DFT results

We ran rVV10 on Mo₂W₂S₅Se₃ (space group P3m1) (+3.6% biaxial strain parallel to (0001), zero out-of-plane strain) and found that its lowest zone-centre optic mode frequency (negative when imaginary) is 13.85 cm⁻¹. We ran DFT-PBE on Zn2SnO4 (space group Pbam) (+0.5% biaxial strain in the (001) plane) and found that its cell volume per atom is 12 Å³ per atom. We ran TPSS on NbZrPb₂O₆ (space group P4/mmm) (+1% uniaxial strain parallel to [001]) and found that its cell volume per atom is 14 Å³ per atom. We ran DFT-r2SCAN on ferroelectric LiNbO3 (space group R3c) (-2% uniaxial strain along [1-100]) and found that its hole conductivity effective mass (directional harmonic mean) is 1.892 m0, its E_strain is 2.432 meV/atom and its axial stress under uniaxial loading (tensile positive) is -3.725 GPa.